Calculated properties

PBEsol ΔSCF on r2SCAN+rVV10 geometries predicts that a C atom (in C3H8AlO2; bonded to 3 H and C; one of 2 alike) of the adsorbed product of the step O-AlMe(OiPr)* + H2O → O-Al(OH)(OiPr)* + CH4 (earlier: AlMe2(OiPr) monomer binds at O-H and loses Me as CH4) on hydroxylated α-cristobalite SiO2(101) (single silanols, 4.9 OH/nm²) (0.61 nm⁻² coverage) (remark: not checked against measurements; the product may have lower forms) has a C 1s ΔBE relative to C bound to 3 H and C in gas-phase DMAI of -0.26 eV.

r2SCAN ΔSCF on r2SCAN+rVV10 geometries predicts that a C atom (in C4H11NSi; bonded to H, N and C) of the adsorbed product of the step N-SiH2(NEt2)* + H → N-SiH2(NEtCHMe)* + H2 (earlier: SiH2(NEt2)2 binds at N-H and loses NEt2 as HNEt2) on β-Si3N4(0001) with 6.0 NH2 and 6.0 NH per nm² (coverage 0.67 per nm²) (remark: not checked against measurements; the product may have lower forms; about the mean of a spin-split line) has a core-level C 1s binding-energy shift (relative to C bonded to 2 H, N and C in gaseous SiH2(NEt2)2) of -2.07 eV, an initial-state part of the C 1s shift (relative to C bonded to 2 H, N and C in gaseous SiH2(NEt2)2) of -0.77 eV and a final-state (screening) part of the C 1s shift (relative to C bonded to 2 H, N and C in gaseous SiH2(NEt2)2) of -1.30 eV.

RPBE ΔSCF on r2SCAN+rVV10 geometries predicts that a C atom (in CH3; bonded to 3 H, and to 3 Mo of the surface) of reacted GaMe3 (split into C2H6Ga (on O) and CH3 (on Mo)) on Mo(110)-(2×1)-O (θ = 1/2, 3-fold hollow sites) (0.89 nm⁻² coverage) (remark: not checked against measurements; other products may be lower) has a C 1s CLS (ref.: C bonded to 3 H and Ga in GaMe3 gas, WF of adsorbate-free surface added) of -0.81 eV.

PBEsol ΔSCF on r2SCAN+rVV10 geometries predicts that a C atom (in C4CrO4; bonded to O and Cr, and to 2 Ru of the surface) of reacted Cr(CO)6 (split into C4CrO4 (on Ru) and 2 × CO (on Ru)) on clean Ru(0001) (0.99 nm⁻² coverage) (remark: not checked against measurements; other products may be lower) has a C 1s CLS with the bare substrate's work function added, vs. gaseous Cr(CO)6 (C site bonded to O and Cr) of -3.33 eV.

r2SCAN ΔSCF on r2SCAN+rVV10 geometries gives a C atom (in C2H5O; bonded to 3 H and C) of reacted MeCHO (turned into C2H5O (with H from the slab, on Si)) on Si(100)-(2×1), with one H on each dimer atom (coverage 0.85 per nm²) (remark: not checked against measurements; other products may be lower) a core-level C 1s binding-energy shift (relative to C bonded to 3 H and C in gaseous MeCHO) of -1.81 eV, an initial-state part of the C 1s shift (relative to C bonded to 3 H and C in gaseous MeCHO) of -0.41 eV and a final-state (screening) part of the C 1s shift (relative to C bonded to 3 H and C in gaseous MeCHO) of -1.40 eV.

RPBE ΔSCF on r2SCAN+rVV10 geometries gives a C atom (in C2H4O; bonded to 3 H and C, and to W of the surface) of reacted acetic acid (split into C2H4O (on W) and O (on W)) on bare W(110) (coverage 0.88 per nm²) (remark: not checked against measurements; other products may be lower) a ΔBE(C 1s) vs. C bonded to 3 H and C in AcOH(g) after adding Φ of the adsorbate-free surface of -1.94 eV.

PBEsol ΔSCF on r2SCAN+rVV10 geometries predicts that a C atom (in C2H5O; bonded to 2 H, O and C) of reacted Si(OEt)4 (split into C6H15O3Si (on O and Zn) and C2H5O (on Zn)) on pristine surface of amorphous InGaZnO4 (0.86 nm⁻² coverage) (remark: not checked against measurements; one small patch, and a learned potential made the glass; other products may be lower) has a core-level C 1s binding-energy shift (relative to C bonded to 2 H, O and C in gaseous Si(OEt)4) of -0.21 eV.

HSE06 ΔSCF on r2SCAN+rVV10 geometries predicts that a C atom (in C10H14IrO4; bonded to O and 2 C; C-O 1.25 Å, C-C 1.42 to 1.51 Å; one of 2 alike) of the adsorbed product of the step O-H* + Ir(acac)3 → O-Ir(acac)2* + Hacac on hydroxylated (0001) surface of α-Al2O3 with a bridging OH density of 15.3 nm⁻² (0.73 nm⁻² coverage) (remark: not checked against measurements; the product may have lower forms) has a core-level C 1s binding-energy shift (relative to C bonded to O and 2 C in gaseous Ir(acac)3) of -0.99 eV.

PBEsol ΔSCF on r2SCAN+rVV10 geometries predicts that a C atom (in C2H5O; bonded to 3 H and C) of reacted EtOH (split into C2H5O (on Al) and H (on N)) on clean AlN(10-10) (1.08 nm⁻² coverage) (remark: not checked against measurements; other products may be lower) has a core-level C 1s binding-energy shift (relative to C bonded to 3 H and C in gaseous EtOH) of -1.02 eV.

RPBE ΔSCF on r2SCAN+rVV10 geometries predicts that a C atom (in C4H4S; bonded to H, C and S, and to Rh of the surface) of reacted thiophene (rearranged) on bare Rh(111) (coverage 1.01 per nm²) (remark: not checked against measurements; other products may be lower) has a core-level C 1s binding-energy shift (relative to C bonded to H, C and S in gaseous thiophene, after adding the adsorbate-free surface's work function) of -1.54 eV.

r2SCAN ΔSCF gives a C atom (bonded to 5 Ti at 2.06 to 2.10 Å and 1 Al at 2.07 Å; bonded to the added Al; 1.9 Å into the electrode from the electrode's outer plane) at Al on Ti's site (in the electrode's outer plane) in a stack of amorphous HfO2 sandwiched between Ti3AlC(001) electrodes (remark: atoms' shifts narrowly missed their lab check; one small model of the interface; the stack's own moments are left out) a XPS binding-energy shift of C 1s from the same atom's defect-free value of 0.09 eV.

RPBE ΔSCF on r2SCAN+rVV10 geometries predicts that a C atom (in C6H15NSi; bonded to 3 H and C; one of 4 alike) of reacted SiH3(NiPr2) (split into C6H15NSi (on Al and Ru) and 2 × H (on Ru)) on clean RuAl(110) (1.00 nm⁻² coverage) (remark: not checked against measurements; other products may be lower; the hole is probably overscreened in this small cell; a charge-transfer final state, so the main line may lie higher) has a ΔBE(C 1s) vs. C bonded to 3 H and C in SiH3(NiPr2)(g) after adding Φ of the adsorbate-free surface of -0.52 eV.

PBEsol ΔSCF on r2SCAN+rVV10 geometries gives a C atom (in C6H6N; bonded to N and 2 C, and to Y of the surface) of the adsorbed product of the step OH* + aniline → NHPh* + H2O on bixbyite-phase Y2O3(111) after hydroxylation, with 3.1 OH/nm² in bridging positions (0.52 nm⁻² coverage) (remark: not checked against measurements; the product may have lower forms) a C 1s binding energy minus that of C attached to N and 2 C in gas-phase C₆H₅NH₂ of -1.50 eV.

RPBE ΔSCF on r2SCAN+rVV10 geometries predicts that a C atom (bonded to 2 H, C and Al, and to Co of the surface) of intact adsorbed AlEt3 on clean CoSi2(111) surface with Si–Co–Si trilayer termination (0.91 nm⁻² coverage) (remark: not checked against measurements; at best metastable, as a reacted form is lower) has a core-level C 1s binding-energy shift (relative to C bonded to 2 H, C and Al in gaseous AlEt3, after adding the adsorbate-free surface's work function) of -0.27 eV.

r2SCAN ΔSCF on r2SCAN+rVV10 geometries predicts that a C atom (bonded to 3 H and Si, and to Ta of the surface) of intact adsorbed SiMe2(NMe2)2 on adsorbate-free cubic-phase TaN(100) with structural distortion (0.65 nm⁻² coverage) (remark: not checked against measurements; the thin slab distorts; the surface is metastable, as it has a lower form; partly dissociated, with a bond stretched by over 18%; the slab is probably too thin, so it may be 0.4 eV off) has a work-function-corrected C 1s BE shift (adsorbate-free surface Φ added) relative to C bonded to 3 H and Si in gas-phase Me2Si(NMe2)2 of -0.93 eV, an initial-state part of the C 1s shift (relative to C bonded to 3 H and Si in gaseous SiMe2(NMe2)2, after adding the adsorbate-free surface's work function) of 1.28 eV and a final-state (screening) part of the C 1s shift (relative to C bonded to 3 H and Si in gaseous SiMe2(NMe2)2, after adding the adsorbate-free surface's work function) of -2.21 eV.

RPBE ΔSCF on r2SCAN+rVV10 geometries gives a C atom (bonded to 3 H and In; one of 2 alike) of intact adsorbed InMe3 on pristine (001) facet of C54-type TiSi2 (0.64 nm⁻² coverage) (remark: not checked against measurements; the thin slab distorts; the surface is metastable, as it has a lower form; at best metastable, as a reacted form is lower) a C 1s core-level shift relative to C bonded to 3 H and In in gas-phase InMe3, with the work function of the adsorbate-free surface added of -2.16 eV.